crystal, symmetry, theory, bulk modulus [GPa]
tetragonal Mg1 Pb1 Y1 Zn2, #119, PET-OMat-S (machine-learned potential), 55
monoclinic As1 Co1 O4, #12, HSE06+D3(BJ), 93
triclinic Al1 Cd1 Na1 S1 Se3 Zn1, #1, GGA-PBEsol, 48
trigonal Al9 Cu1 Mo1 W1, #149, GGA-PBEsol, 132
cubic Ir1 Pt3 Sn8, #221, MACE-MPA-0 (machine-learned potential), 86
hexagonal As1 Rh1 Sr1, #194, GGA-PBEsol, 81
orthorhombic Ag1 Mo4 Pt3, #35, EAM (force field), 139
tetragonal Cu2 Ga1 S4 Tl1, #121, MACE-MPA-0 (machine-learned potential), 62